Simulation summary

r²SCAN run on AlGa3Si2O10 (Cm) finished: ΔE_f = -2.50 eV/atom
PBEsol run on Mg2Y6C (C2/m) finished: ΔE_f = -0.15 eV/atom
PET-MAD-S 1.6 (machine-learned potential) run on Sc2BiTe (R-3m) finished: ΔE_f = -1.10 eV/atom
r²SCAN run on CsTaAsPO8 (Cm) finished: ΔE_f = -2.38 eV/atom
MS-B86bl run on SrScAs (P4/nmm) (remark: doubtful: it includes the strain energy of another functional's geometry) finished: ΔE_f = -0.91 eV/atom
r²SCAN run on BaPbF6 (R-3) finished: ΔE_f = -2.97 eV/atom
PBEsol run on Al2B4AsP3Sb2 (Cm) finished: ΔE_f = 0.02 eV/atom
r²SCAN run on MgSc2Pt2 (P4/mbm) finished: ΔE_f = -1.09 eV/atom
PBEsol+D3(BJ) run on GeSSe (P21/c) (remark: doubtful: it includes the strain energy of another functional's geometry) finished: ΔE_f = -0.30 eV/atom
r²SCAN run on SrPtGa3 (I4mm) finished: ΔE_f = -0.74 eV/atom
PET-MAD-S 1.6 (machine-learned potential) run on W6Mo (Fmmm) finished: ΔE_f = 0.00 eV/atom
r²SCAN run on Fr2Li2ZnHgSe4 (C222) finished: ΔE_f = -1.15 eV/atom